Computed values

Formula & Symmetry & Theory & Result \\
\hline
triclinic W3O5 & P-1 & r2SCAN & net moment 0.00 μB/atom \\
orthorhombic Na2CuP & Cmcm & HSE06 & calculated least direct gap 1.49 eV \\
orthorhombic Nb4Ge3 & Pbam & r2SCAN & volume 16.6 Å³/atom \\
trigonal Co2Te3 & P-31c & r²SCAN+rVV10 & energy of formation -0.14 eV/atom \\